## FeSeO4 (Pmn2_1, orthorhombic), N substituting for O (NO) (site 1 of 3), 6.25% N
HSE06 results
remark: not the ground state; doubtful
calculated maximum gap around the Fermi energy: 1.540 eV